{"compound": "VAu3", "space_group": "P63/mmc, no. 194", "system": "(0001) surface, 4.6 Å film", "method": "PBEsol", "remark": "not the ground state", "surface formation energy [J/m^2]": 1.18}
{"compound": "VP4", "space_group": "C2/m, no. 12", "method": "r2SCAN", "mean atomic volume [Å3/atom]": 15.5}
{"compound": "CdCN2", "space_group": "R-3m, no. 166", "system": "germanium dopant on a cadmium site, 1 in 16", "method": "HSE06", "ΔE_sub [eV]": 1.44}
{"compound": "AgCu9", "space_group": "Cmmm, no. 65", "system": "(100) surface, 7.3 Å film", "method": "MS-B86bl", "remark": "doubtful: it includes the strain energy of another functional's geometry", "surface formation energy [J/m^2]": 1.47}
{"compound": "Ag3SiTe4", "space_group": "I-42m, no. 121", "system": "iodine dopant on a tellurium site, 1 in 16", "method": "PBEsol", "average DOS within approximately ±0.4 eV of the Fermi level [states/eV per atom]": 0.426}
{"compound": "Sr2CoO2Cl2", "space_group": "I4/mmm, no. 139", "system": "iron dopant on a cobalt site, 1 in 5", "method": "WC", "average DOS within approximately ±0.4 eV of the Fermi level [states/eV per atom]": 0.408, "spin polarisation in the vicinity of the Fermi level [%]": -80.32, "total magnetic moment per cell [Bohr magnetons]": 13.38, "highest spin moment of any atom [Bohr magnetons]": 3.337}
{"compound": "HfTi2Te6", "space_group": "P-31m, no. 162", "method": "LDA", "remark": "doubtful: it includes the strain energy of another functional's geometry", "TiTe2–HfTe2 mixing energy (P-3m1 endmembers as reference) [meV atom⁻¹]": 9.704}
{"compound": "CsRbK2Cl4", "space_group": "P2/m, no. 10", "method": "HSE06", "theoretical largest energy gap near the Fermi level [eV]": 6.253, "theoretical highest occupied to lowest unoccupied eigenvalue gap [eV]": 6.253}
{"compound": "Mg3Pd4Al2", "space_group": "P-3m1, no. 164", "system": "(10-11) surface, 10.3 Å film", "method": "r²SCAN+rVV10", "work function Φ [eV]": 4.01}
{"compound": "RbLiPbCl6", "space_group": "P312, no. 149", "system": "(11-20) surface, 6.6 Å film", "method": "PBEsol", "electron affinity (EA) [eV]": 5.81}
{"compound": "Y4GaN3", "space_group": "P63/mmc, no. 194", "system": "neutral gallium on the yttrium site (6-fold site), 48-atom cell, from the pure elements", "method": "PET-MAD-S 1.6 (machine-learned potential)", "formation energy E_f [eV]": 4.67}
{"compound": "ScHf4Zn5", "space_group": "P4/mmm, no. 123", "system": "(110) surface, 9.2 Å film", "method": "HSE06", "average DOS within approximately ±0.2 eV of the Fermi level [states/eV per atom]": 0.564}
{"compound": "CaAu2GaAl", "space_group": "P4/nmm, no. 129", "system": "(100) surface, 6.5 Å film", "method": "r²SCAN+SOC", "work function Φ [eV]": 3.95}
{"compound": "CdZn2O3", "space_group": "Cc", "method": "r2SCAN", "mean atomic volume [Å3/atom]": 13.1}
{"compound": "RbAuTe", "space_group": "P63/mmc, no. 194", "system": "iodine dopant on a tellurium site, 1 in 8", "method": "BLYP+D3", "remark": "doubtful: it includes the strain energy of another functional's geometry", "ΔE_sub [eV]": -0.68}
{"compound": "Hf2Zr2CN", "space_group": "Cmmm, no. 65", "method": "r2SCAN", "formation energy [eV atom⁻¹]": -1.07}